crystal  symmetry  case  theory  remark  result
AuNbPt  Cmcm  (001) surface, slab thickness = 11.6 Å  MS1  -  work function Φ 4.9 eV
barium triselenide  Cmcm  (001) surface, slab thickness = 8.8 Å  LDA  -  ionization potential (IP) 4.6 eV
MnPdS<sub>2</sub>  R-3m  (11-20) surface, slab thickness = 9.3 Å  GGA-PBEsol  -  surface energy σ 0.7 J m-2
Ru<sub>3</sub>V  Pm-3m  (111) surface, slab thickness = 6.5 Å  HSE  doubtful: it includes the strain energy of another functional's geometry  surface energy σ 2.6 J m-2